Within transition-state theory on RPBE with r2SCAN+rVV10's prefactor, a single Cu adatom at a close-packed step on Cu(100) with 50% Ni in the edge row, at every other site (remark: the same calculation in r2SCAN+rVV10 missed its lab check on barriers; the added element's arrangement is assumed) is found to have a hop frequency per pathway along the bottom of the step at 25 °C of 1.2e+07 s⁻¹, a hop frequency per pathway along the bottom of the step at 100 °C of 1.5e+08 s⁻¹, a hop frequency per pathway along the bottom of the step at 250 °C of 2.8e+09 s⁻¹ and a hop frequency per pathway along the bottom of the step at 400 °C of 1.4e+10 s⁻¹.
Within transition-state theory on r2SCAN+rVV10, a single Ir adatom at a B-type step on Ir(111) with Al in every other edge site (remark: this method missed its lab check on barriers; the adatom is metastable, as it's lower once it enters or rearranges the surface; the added element's arrangement is assumed) is found to have a hop frequency per pathway along the bottom of the step at 25 °C of 0.0031 s⁻¹, a hop frequency per pathway along the bottom of the step at 100 °C of 2.8 s⁻¹, a hop frequency per pathway along the bottom of the step at 250 °C of 6400 s⁻¹ and a hop frequency per pathway along the bottom of the step at 400 °C of 470000 s⁻¹.
Within transition-state theory on RPBE with PBEsol's prefactor, a single Rh adatom at a B-type step on Rh(111) with Al in every other edge site (remark: the same calculation in r2SCAN+rVV10 missed its lab check on barriers; the adatom is metastable, as it's lower once it enters or rearranges the surface; the added element's arrangement is assumed) is found to have a hop frequency per pathway along the bottom of the step at 25 °C of 68 s⁻¹, a hop frequency per pathway along the bottom of the step at 100 °C of 8100 s⁻¹, a hop frequency per pathway along the bottom of the step at 250 °C of 1.9e+06 s⁻¹ and a hop frequency per pathway along the bottom of the step at 400 °C of 3.9e+07 s⁻¹.
Within transition-state theory on PBEsol, a single Ru adatom at a B step (with a triangular microfacet) of Ru(0001), with In in every third edge site (remark: the same calculation in r2SCAN+rVV10 missed its lab check on barriers; the adatom is metastable, as it's lower once it enters or rearranges the surface; functionals disagree on its spin; the added element's arrangement is assumed) is found to have a hop frequency per pathway along the bottom of the step at 25 °C of 1.1e-08 s⁻¹, a hop frequency per pathway along the bottom of the step at 100 °C of 0.00012 s⁻¹, a hop frequency per pathway along the bottom of the step at 250 °C of 5.3 s⁻¹ and a hop frequency per pathway along the bottom of the step at 400 °C of 2000 s⁻¹.
a single adatom of Ru at a step of type A (square microfacet) on Co(0001) was studied in transition-state theory on RPBE (remark: the same calculation in r2SCAN+rVV10 missed its lab check on barriers), where its hop frequency per pathway along the bottom of the step at 25 °C equals 3.9e+06 s⁻¹, its hop frequency per pathway along the bottom of the step at 100 °C equals 5.9e+07 s⁻¹, its hop frequency per pathway along the bottom of the step at 250 °C equals 1.3e+09 s⁻¹ and its hop frequency per pathway along the bottom of the step at 400 °C equals 7.2e+09 s⁻¹.
Within transition-state theory on PBEsol with r2SCAN+rVV10's prefactor, a single Mo adatom at a close-packed step on Mo(110) with 50% Al in the edge row, at every other site (remark: the same calculation in r2SCAN+rVV10 missed its lab check on barriers; the adatom is metastable, as it's lower once it enters or rearranges the surface; the added element's arrangement is assumed) is found to have a hop frequency per pathway along the bottom of the step at 25 °C of 0.42 s⁻¹, a hop frequency per pathway along the bottom of the step at 100 °C of 150 s⁻¹, a hop frequency per pathway along the bottom of the step at 250 °C of 120000 s⁻¹ and a hop frequency per pathway along the bottom of the step at 400 °C of 4.8e+06 s⁻¹.
Within transition-state theory on PBEsol with r2SCAN+rVV10's prefactor, an adsorbed Cu monomer at a type-B step (triangular microfacet) on Al(111) (remark: the same calculation in r2SCAN+rVV10 missed its lab check on barriers) is found to have a hop frequency per pathway along the bottom of the step at 25 °C of 63000 s⁻¹, a hop frequency per pathway along the bottom of the step at 100 °C of 2.2e+06 s⁻¹, a hop frequency per pathway along the bottom of the step at 250 °C of 1.2e+08 s⁻¹ and a hop frequency per pathway along the bottom of the step at 400 °C of 1.2e+09 s⁻¹.